DFT results

r2SCAN ΔSCF on r2SCAN+rVV10 geometries run on Ru(0001), with a quarter layer of O in hcp hollows (2×2), C atom (in C2H5; bonded to 2 H and C, and to 2 Ru of the surface) of the adsorbed product of the step ZnEt2 → ZnEt* + Et*, coverage 0.99 per nm² (remark: not checked against measurements; the product may have lower forms) finished: C 1s XPS chemical shift from C bound to 3 H and one C in gas-phase Zn(C2H5)2, with the work function of the surface before adsorption added = -1.38 eV, initial-state part of the C 1s shift (relative to C bonded to 3 H and C in gaseous ZnEt2, after adding the adsorbate-free surface's work function) = 2.19 eV, final-state (screening) part of the C 1s shift (relative to C bonded to 3 H and C in gaseous ZnEt2, after adding the adsorbate-free surface's work function) = -3.57 eV
r2SCAN ΔSCF on r2SCAN+rVV10 geometries run on β-Si3N4(0001) slab terminated by 6.0 NH2 and 6.0 NH per square nanometer of surface, C atom (in CH3AlCl; bonded to 3 H and Al) of the adsorbed product of the step N-H* + AlMe2Cl → N-AlMeCl* + CH4, θ = 0.67 nm⁻² (remark: not checked against measurements; the product may have lower forms) finished: C 1s core-level shift (CLS) referenced to C coordinated by 3 H and Al in the free AlMe2Cl molecule = -2.58 eV, initial-state part of the C 1s shift (relative to C bonded to 3 H and Al in gaseous AlMe2Cl) = -1.47 eV, final-state (screening) part of the C 1s shift (relative to C bonded to 3 H and Al in gaseous AlMe2Cl) = -1.11 eV